Simulation summary

transition-state theory on r2SCAN+rVV10 run on amorphous Si3N4 with 4.3 NH2 and 4.3 NH per nm², tetrakis(dimethylamido)hafnium adsorbed on a full inhibitor layer of CF3COOH (bound by CF3COOH + NH2* → C2O2F3* + NH3; 3.4 per nm²), less one molecule per cell,, 1.16 nm² cell, gas at 10 Pa (remark: not checked against measurements; one patch of a glass that a learned potential made; the slab has a lower form; with estimated vibrations) finished: log10 of the equilibrium fractional coverage by the intact molecule, ignoring reactions (250 °C) = -8.4